DFT results

Calculations on Ti2SnB (space group No. 187) with DFT (r2SCAN) yield a heat of formation of -0.26 eV/atom.

With r2SCAN+rVV10, we obtain for NaCuO (space group No. 123) a heat of formation of -1.01 eV/atom.